Calculated properties

Compound & Space group & System & Functional & Remark & Result \\
\hline
GaAl$_4$InTe$_3$Se$_3$ & Cm & - & r2SCAN+D3(BJ) & - & harmonic average of the effective mass of holes over crystal directions 0.723 m0; ΔH$_{mix}$ relative to InGa$_5$Te$_3$Se$_3$ (Cm) and InAl$_5$Te$_3$Se$_3$ (Cm) -3.854 meV atom⁻¹ \\
HgCd$_2$S$_3$ & Imm2 & - & vdW-DF3-opt2 & - & calculated band gap 0.3 eV \\
ordered Hf$_{0.5}$Ti$_{0.5}$O$_2$ & I4$_1$md & - & r²SCAN & - & V/N 11 Å³ per atom \\
anti-CdI2-type dititanium oxide & - & boron on the oxygen site, 1 in 9 & HSE06 & - & average DOS within approximately ±0.4 eV of the Fermi level 0.284 states/eV per atom \\
Mo$_4$Ta$_2$C$_5$ & P1 & - & PBEsol & - & average DOS within approximately ±0.4 eV of the Fermi level 0.455 states/eV per atom; ΔH$_{mix}$ relative to Mo$_6$C$_5$ (C2/m) and Ta$_6$C$_5$ (C2/m) -9.189 meV atom⁻¹ \\
FeWMnB$_2$ & Cmmm & - & r²SCAN & doubtful: it includes the strain energy of another functional's geometry & formation energy per atom -0.3 eV atom⁻¹ \\
Sn$_3$La$_3$Ca$_2$ & P6$_3$/mcm & neutral calcium vacancy defect, 32-atom cell & r²SCAN & - & average nearest-neighbor outward relaxation at the defect site 0.107 Å; largest displacement magnitude among host-lattice atoms 0.332 Å \\
Au5In8Sb2 & Cm & - & HSE06 & - & average DOS within approximately ±0.4 eV of the Fermi level 0.284 states/eV per atom \\
(010)-oriented PtMo$_2$Ti$_3$ surface & Cmmm & 13.2 Å film & HSE06 & - & calculated band gap 0.0 eV \\
(11$\bar{2}$0)-oriented Bi$_2$NdLi$_3$ surface & P$\bar{3}$m1 & 4.7 Å film & PBEsol & - & mean nearest-neighbour distance 2.866 Å; height difference between the highest and lowest nuclei in the film 2.982 Å; shortest interatomic distance 2.786 Å \\
(11$\bar{2}$0)-oriented Al$_3$GaN$_3$As surface & P3m1 & 4.9 Å film & PBEsol & - & conduction band minimum below the vacuum level 4.2 eV \\
Ni$_5$TiSi & P4/mmm & neutral nickel vacancy defect (11-fold site), 28-atom cell & vdW-DF-cx & - & average DOS within approximately ±0.4 eV of the Fermi level 0.403 states/eV per atom \\